compound; system; theory; remark; result
a shorted capacitor of wurtzite Al0.67Sc0.33N (0001) between Pt(111) electrodes; 8 cation planes thick, ordered alloy with zigzag chains of the rarer cation, fcc Pt strained to fit the film, abrupt single-domain model, with Ga in place of all the outermost cations at its top interface, polarized away from the top interface, planes counted from the interface that the polarization points away from; r2SCAN+rVV10; not checked against measurements; "Fermi-level density of states of cation layer 7 0.0091 per eV per cation; Fermi-level density of states of cation layer 8 0.017 per eV per cation"
short-circuited IrO2(101)/AlN(0001)/IrO2(101) capacitor with a wurtzite film and O-terminated electrodes; 8 cation planes thick, rutile IrO2 strained to fit the film, single domain, polarized from bottom to top, with one N vacancy in the outermost layer at the bottom interface, one per 50 Å², neutral cell, planes counted from the interface that the polarization points away from; r2SCAN+rVV10; "not checked against measurements; an electrode reconstructed"; "Fermi-level density of states of cation layer 7 0.0025 per eV per cation; Fermi-level density of states of cation layer 8 0.0070 per eV per cation"
Ag(001)/PbTiO3(001)/SrRuO3(001) capacitor, listed top to bottom, with SrO-ended SrRuO3 and tetragonal P4mm PbTiO3, in short circuit; 17 cation layers ending in TiO2, cubic perovskite SrRuO3 and fcc Ag coherently strained to the film, ideal abrupt interfaces, single-domain, P ↓, layers numbered downward from the top; r2SCAN+rVV10; "not checked against measurements; the top electrode is strained by up to 5.0%"; "Fermi-level density of states of cation layer 7 5.8e-06 per eV per cation; Fermi-level density of states of cation layer 8 1.2e-05 per eV per cation; Fermi-level density of states of cation layer 9 3.5e-05 per eV per cation; Fermi-level density of states of cation layer 10 0.00011 per eV per cation; Fermi-level density of states of cation layer 11 0.0040 per eV per cation; Fermi-level density of states of cation layer 12 0.00094 per eV per cation"
wurtzite Al0.67Sc0.33N(0001) capacitor with short-circuited Ir(111) electrodes; 8 cation planes thick, ordered alloy with zigzag chains of the rarer cation, fcc Ir strained to fit the film, abrupt single-domain model, polarized from bottom to top, with one N moved from the film's outermost layer into the electrode at the bottom interface, one per 55 Å², neutral cell, planes counted from the interface that the polarization points away from; r2SCAN+rVV10; not checked against measurements; "Fermi-level density of states of cation layer 7 0.0091 per eV per cation; Fermi-level density of states of cation layer 8 0.032 per eV per cation"
a shorted capacitor of tetragonal (P4mm) PbZr0.5Ti0.5O3 (001) between TiN(001) electrodes; 16 cation planes thick, ending in (Zr,Ti)O2 below and PbO above, ordered alloy, rock-salt TiN strained to fit the film, abrupt single-domain model, polarized away from the top interface, planes counted from the interface that the polarization points away from; r2SCAN+rVV10; "not checked against measurements; the electrode is strained by up to 5.5%"; "Fermi-level density of states of cation layer 7 0.0051 per eV per cation; Fermi-level density of states of cation layer 8 0.14 per eV per cation; Fermi-level density of states of cation layer 9 0.0078 per eV per cation; Fermi-level density of states of cation layer 10 0.22 per eV per cation; Fermi-level density of states of cation layer 11 0.015 per eV per cation; Fermi-level density of states of cation layer 12 0.40 per eV per cation"
a shorted capacitor of wurtzite Al0.86B0.14N (0001) between V-ended VN(111) electrodes; 8 cation planes thick, ordered alloy with zigzag chains of the rarer cation, rock-salt VN strained to fit the film, single domain, planes counted from the interface that the polarization points away from; r2SCAN+rVV10; "not checked against measurements; an interface reacted"; "Fermi-level density of states of cation layer 7 0.0035 per eV per cation; Fermi-level density of states of cation layer 8 0.020 per eV per cation"
a shorted capacitor of tetragonal (P4mm) PbTiO3 (001) on SrO-ended SrRuO3(001) and under Pd(001); 17 cation planes thick, ending in TiO2, cubic perovskite SrRuO3 and fcc Pd strained to fit the film, abrupt single-domain model, polarized away from the top interface, planes counted from the interface that the polarization points away from; r2SCAN+rVV10; not checked against measurements; "Fermi-level density of states of cation layer 7 6e-06 per eV per cation; Fermi-level density of states of cation layer 8 8.9e-06 per eV per cation; Fermi-level density of states of cation layer 9 1.3e-05 per eV per cation; Fermi-level density of states of cation layer 10 7e-05 per eV per cation; Fermi-level density of states of cation layer 11 0.0013 per eV per cation; Fermi-level density of states of cation layer 12 0.00069 per eV per cation"
short-circuited VN(001)/KNbO3(001)/VN(001) heterostructure with KNbO3 in the tetragonal P4mm phase; 17 cation planes thick, ending in KO, rock-salt VN strained to fit the film, started as one domain, polarity named as it started, planes counted from the interface that the polarization points away from; r2SCAN+rVV10; "not checked against measurements; the film split into two opposed domains, so its polarization and field are only means"; "Fermi-level density of states of cation layer 7 0.0091 per eV per cation; Fermi-level density of states of cation layer 8 0.84 per eV per cation; Fermi-level density of states of cation layer 9 0.013 per eV per cation; Fermi-level density of states of cation layer 10 1.0 per eV per cation; Fermi-level density of states of cation layer 11 0.012 per eV per cation; Fermi-level density of states of cation layer 12 0.80 per eV per cation"
(001)-oriented polar orthorhombic HfO2 (space group Pca2_1) between short-circuited (110)-oriented tungsten electrodes; 8 cation planes thick, bcc W strained to fit the film, abrupt single-domain model, polarization counted from cubic fluorite, with 1/2 O added for each outermost cation at its top interface, polarized toward the top interface, planes counted from the interface that the polarization points away from; r2SCAN+rVV10; not checked against measurements; "Fermi-level density of states of cation layer 7 0.0066 per eV per cation; Fermi-level density of states of cation layer 8 0.13 per eV per cation"
(001)-oriented polar orthorhombic Hf0.5Zr0.5O2 (space group Pca2_1) between short-circuited (110)-oriented vanadium electrodes; 8 cation planes thick, ordered alloy, bcc V strained to fit the film, abrupt single-domain model, polarization counted from cubic fluorite, polarized from bottom to top, with one O moved from the film's outermost layer into the electrode at the bottom interface, one per 79 Å², neutral cell, planes counted from the interface that the polarization points away from; r2SCAN+rVV10; not checked against measurements; "Fermi-level density of states of cation layer 7 0.034 per eV per cation; Fermi-level density of states of cation layer 8 0.31 per eV per cation"
(001)-oriented polar orthorhombic Hf0.5Zr0.5O2 (space group Pca2_1) between short-circuited (110)-oriented molybdenum electrodes; 8 cation planes thick, ordered alloy, bcc Mo strained to fit the film, abrupt single-domain model, polarization counted from cubic fluorite, with Sr in place of all the outermost cations and 1 O removed for each outermost cation at its top interface, polarized away from the top interface, planes counted from the interface that the polarization points away from; r2SCAN+rVV10; not checked against measurements; "Fermi-level density of states of cation layer 7 0.0089 per eV per cation; Fermi-level density of states of cation layer 8 0.18 per eV per cation"
shorted FeCAP made of (001)-oriented Pca21 HfO2 and (111)-oriented, titanium-terminated TiN electrodes; 8 cation planes thick, rock-salt TiN strained to fit the film, abrupt single-domain model, polarization counted from cubic fluorite, with 1/2 O removed for each outermost cation at its top interface, polarized toward the top interface, planes counted from the interface that the polarization points away from; r2SCAN+rVV10; not checked against measurements; "Fermi-level density of states of cation layer 7 0.11 per eV per cation; Fermi-level density of states of cation layer 8 0.49 per eV per cation"
wurtzite Al0.67Sc0.33N(0001) capacitor with short-circuited Al(111) electrodes; 8 cation planes thick, ordered alloy with zigzag chains of the rarer cation, fcc Al strained to fit the film, abrupt single-domain model, polarized from bottom to top, with one N vacancy in the layer of cation plane 5 from the bottom, one per 55 Å², neutral cell, planes counted from the interface that the polarization points away from; r2SCAN+rVV10; "not checked against measurements; an electrode reconstructed"; "Fermi-level density of states of cation layer 7 0.0089 per eV per cation; Fermi-level density of states of cation layer 8 0.060 per eV per cation"
short-circuited TaC(111)/ZnO(0001)/TaC(111) capacitor with a wurtzite film and Ta-terminated electrodes; 8 cation planes thick, rock-salt TaC strained to fit the film, single domain, planes counted from the interface that the polarization points away from; r2SCAN+rVV10; "not checked against measurements; an interface reacted"; "Fermi-level density of states of cation layer 7 0.054 per eV per cation; Fermi-level density of states of cation layer 8 0.19 per eV per cation"
short-circuited TiN(111)/Al0.67Sc0.33N(0001)/TiN(111) capacitor with a wurtzite film and Ti-terminated electrodes; 8 cation planes thick, ordered alloy with zigzag chains of the rarer cation, rock-salt TiN strained to fit the film, single domain, with Si in place of all the outermost cations at its top interface, polarized away from the top interface, planes counted from the interface that the polarization points away from; r2SCAN+rVV10; "not checked against measurements; the electrode is strained by up to 5.6%; an interface reacted"; "Fermi-level density of states of cation layer 7 0.0050 per eV per cation; Fermi-level density of states of cation layer 8 0.019 per eV per cation"